Calculated properties

[r2SCAN+U+rVV10] CaMo2O4 (space group Fd-3m, #227): density = 5.19 g/cm³, energy above the convex hull of competing phases = 56 meV/atom
[an independent-particle absorption spectrum (r2SCAN, shifted to HSE06's gap)] Y3InSe6 (space group Cmc21): calculated energy of the absorption threshold above the fundamental gap = 0.34 eV, Δn(589 nm) = 0.121, refractive index n (λ = 589 nm) = 2.86
[HSE06 hybrid DFT] MgSb4O9 (space group P2/c): magnetization M = 0.0 Bohr magnetons per atom
[r2SCAN+rVV10] MgSeO4 (space group Cmcm, #63): average volume per atom = 12 Å³ per atom